Calculated properties

monoclinic AgCo2Sb4 (C2/m) | r²SCAN | electronic density of states near the Fermi level (within about 0.4 eV): 0.450 states/eV per atom
tetragonal Ru4Sc3V (P4/mmm), Ta-for-Sc substitution (14-fold site), 1 out of 12 | GGA-PBEsol | electronic density of states near the Fermi level (within about 0.4 eV): 0.553 states/eV per atom